Calculated properties

Crystal, Space group, Case, Functional, Remark, Result, expt.
CoNiSi4, "P4/mmm, tetragonal", -, PBE, -, density of states within about 0.4 eV of the Fermi level 0.190 states/eV per atom, -
Ca3Sr, Pm-3m, "neutral C interstitial, 32-atom cell", PBEsol, -, density of states within about 0.4 eV of the Fermi level 1.169 states/eV per atom, -
HfTi2N3, P-3m1, "O substituting for N (next to 3 Hf and 3 Ti), 1 in 12", PBE, -, density of states within about 0.4 eV of the Fermi level 0.394 states/eV per atom, -
SnPt3S2Se6, "P3m1, trigonal", "neutral Se vacancy (site 5 of 6), 36-atom cell", r²SCAN+D3(BJ), -, density of states within about 0.4 eV of the Fermi level 0.177 states/eV per atom, -
CdSn3O4, -, "Ag dopant on a Sn site (site 2 of 2) in a sheet, 8.33% Ag", PBE, -, density of states within about 0.4 eV of the Fermi level 0.171 states/eV per atom, -
Ti3C2Si, "P63/mmc, hexagonal", "N dopant on a C site, 1 in 16", r2SCAN, -, density of states within about 0.4 eV of the Fermi level 0.307 states/eV per atom, -
Zr3C2N, "Immm, orthorhombic", -, LAK, -, density of states within about 0.4 eV of the Fermi level 0.189 states/eV per atom, -
fluorite-type platinum dialuminide, -, -, PBEsol, -, density of states within about 0.4 eV of the Fermi level 0.390 states/eV per atom, -
Fe2Co3Cu3, "P4mm, tetragonal", "neutral Co vacancy (next to 4 Co, 4 Cu and 4 Fe), 32-atom cell", PBEsol, -, density of states within about 0.4 eV of the Fermi level 0.829 states/eV per atom; spin polarisation near the Fermi level -49.87 %; net spin moment of the cell 38.03 μB; largest spin moment on one atom 2.644 μB, -
In2GaAl3As6, "C2/m, monoclinic", "neutral In vacancy, 36-atom cell", r2SCAN, -, density of states within about 0.4 eV of the Fermi level 0.333 states/eV per atom, -
Li4CaCdGe2, "R-3m, rhombohedral", "In dopant on a Ca site, 1 in 4", PBE, -, density of states within about 0.4 eV of the Fermi level 0.250 states/eV per atom, -
Zr5SiSb3, "P63/mcm, hexagonal", -, PBE, -, density of states within about 0.4 eV of the Fermi level 0.440 states/eV per atom, -
BaSrCa2Nb4O12, I4mm, -, r2SCAN, -, density of states within about 0.4 eV of the Fermi level 0.254 states/eV per atom, -
HfWC, "P3m1, trigonal", "neutral O interstitial defect, 27-atom cell", r2SCAN, "doubtful: the average over energy may be far from the value at the Fermi level itself, and can even change the other way", density of states within about 0.4 eV of the Fermi level 0.374 states/eV per atom, -
CaTaO3, Pm-3m, -, PBEsol, -, density of states within about 0.4 eV of the Fermi level 0.253 states/eV per atom, -
La2SbBi, "R-3m, rhombohedral", "neutral Bi-on-Sb antisite, 28-atom cell", LDA, -, density of states within about 0.4 eV of the Fermi level 0.194 states/eV per atom, -
Nb6AlSn, Pm-3, -, rVV10, -, density of states within about 0.4 eV of the Fermi level 1.190 states/eV per atom, -
Ge3C, "P-4m2, tetragonal", -, LDA, -, density of states within about 0.4 eV of the Fermi level 0.082 states/eV per atom, -
Ru3Ir, "Pm-3m, cubic", -, PBE, -, "density of states within about 0.4 eV of the Fermi level 1.029 states/eV per atom; Drude plasma energy (mean over directions) 9.411 eV; resistivity times mean free path, ρλ (mean over directions) 4.229 10⁻¹⁶ Ω m²; energy of mixing from Ir and Ru in the Fm-3m structure -65.08 meV/atom", -
Ta2WMoS8, "Pmm2, orthorhombic", "neutral Ta vacancy (site 2 of 2), 24-atom cell", optB88-vdW, -, density of states within about 0.4 eV of the Fermi level 0.526 states/eV per atom, -
L21 Co2MnSi, -, -, PW91, -, density of states within about 0.4 eV of the Fermi level 0.406 states/eV per atom; largest spin moment on one atom 2.916 μB, "ordered moment = 3.57 μB (Heusler, for Mn)"
RhPtPb4, "I422, tetragonal", -, r2SCAN, -, density of states within about 0.4 eV of the Fermi level 0.530 states/eV per atom, -
α-tantalum, -, -, r2SCAN, -, density of states within about 0.4 eV of the Fermi level 1.242 states/eV per atom, -
Zr6CN3, "R3, rhombohedral", "Cl dopant on a N site (site 3 of 3), 1 in 12", r2SCAN, -, density of states within about 0.4 eV of the Fermi level 0.477 states/eV per atom, -